DFT results

According to HSE06, as a correction to r2SCAN+rVV10, the (010) Cd4 F7 N1 O3 surface (space group #54) has a HSE06-calculated ionization energy (IE) of 9.52 eV and an EA (HSE06, most stable surface) of 5.98 eV.
According to revTPSS, N7 Ti6 (space group #8) has a calculated energy gap of 0.0 eV.
At the DFT-r2SCAN level, the H interstitial in B4 Ni1 Sc1 (space group #65) shows a H binding energy (one added atom) of -1.11 eV, a ΔV_rel(H_i) of 2.3 Å3 and a change in total cell magnetisation on addition of one hydrogen atom of 0.00 μ_B.
At the DFT-r2SCAN level, Ba4Ca8H21F3 (space group P-62m) shows a cell volume per atom of 14 Å³/atom.
According to DFT-r2SCAN, Tc3C2 (space group Cmcm) has an enthalpy of formation of 0.2 eV/atom.
According to DD-r2SCANH with spin-orbit coupling, Cu1 Lu1 O2 (space group #194) has a calculated energy gap of 4.5 eV.
At the DFT-HSE06 level, Bi1 O3 Rb1 (space group #148) shows a calculated direct gap E_g^dir of 2.74 eV and a calculated band-gap energy (incl. SOC) of 2.62 eV.
According to r2SCAN+rVV10, K1 Li1 O21 Si10 (space group #13) has a cell volume per atom of 13 Å³/atom.
According to DFT-HSE06, anduoite (RuAs2) has a calculated energy gap of 0.9 eV. Experimentally, it has an optical gap of 0.8 eV (powder, 295 K, approximate, diffuse reflectance).
At the HSEsol level, Ag16 Cd7 S8 Se24 Si8 Sn1 (space group #8) shows a magnetization M of 0.0 μ_B/atom.
According to DFT-r2SCAN, P3 Ti2 (space group #194) (spin-paired calculation) has a cell volume per atom of 15 Å³/atom.
At the r2SCAN+rVV10 level, Sn2Ta2O7 (space group P1) shows a ρ_calc of 7.52 g/cm³ and an E_coh per atom of 6.46 eV/atom. In experiments on Sn2Ta2O7 (sukulaite, Fd-3m), the density is 8.33 g/cm³ (synthetic).
At the r2SCAN+D4 level, LiB26N26 (space group P-3) shows a ρ_calc of 2.34 g/cm³ and a decomposition energy (negative if stable) of 28 meV/atom.
At the RPBE level, the (0001) Pt6 S8 Se9 Te3 Ti1 V3 surface (space group #143) (slab: large) shows an energy of hydrogen adsorption with the revised Perdew–Burke–Ernzerhof (RPBE) functional of 0.00 eV, a RPBE adsorption energy of OOH of 4.55 eV and a ΔE_H* − ΔE_OOH* from RPBE of -4.55 eV.
According to DFT-HSE06, Cu2 Hg1 In2 S5 (space group #8) has a calculated direct gap E_g^dir of 0.80 eV, a calculated band-gap energy (incl. SOC) of 0.79 eV, a ρ_calc of 5.32 g/cm³ and a decomposition energy (negative if stable) of 10 meV/atom.
At the DFT-r2SCAN level, As2 La1 P3 (space group #11) shows an enthalpy of formation of -0.7 eV/atom.